Formula & Symmetry & Case & Theory & Remark & Result \\
\hline
trigonal MgHg5SeTe5 & P3m1, No. 156 & -0.75% uniaxial strain along [1-100] & r²SCAN & doubtful: the k-mesh, or the interpolation on it, may be too coarse & reflectance at 589 nm 37.38 %; refractive index at 589 nm 3.478; extinction coefficient at 589 nm 1.472 \\
rhombohedral Zr-Au-In compound Zr2AuIn3 & R-3m, No. 166 & on the lattice of Zr2AuAl3 & r²SCAN & - & reflectance at 589 nm 50.15 %; refractive index at 589 nm 2.963; extinction coefficient at 589 nm 2.841; refractive index at 193 nm 1.700; extinction coefficient at 193 nm 2.691 \\